pristine Ru(0001) against a methylated amorphous SiO₂ model of SiOCH bearing 2.8 Si-CH₃ and 1.4 OH groups per nm², initial uptake of tricarbonyl(trimethylenemethane)ruthenium after the inhibitor benzotriazole (100 Pa; a full layer wherever it stays), precursor partial pressure 10 Pa by transition-state theory on optB88-vdW//r2SCAN+rVV10 (no better than guessing on published processes) (remark: r2SCAN+rVV10 missed its lab check on sticking probabilities; first steps on ideal surfaces, not a film's selectivity; one patch of a glass that a learned potential made; the slab may have a lower form; this approach missed its lab check on selectivity; uptake on Ru(0001) is rough; uptake on SiOCH may be too low) → lg of the substrate-to-substrate uptake rate ratio, Ru(0001) divided by SiOCH, T = 150 °C 8.2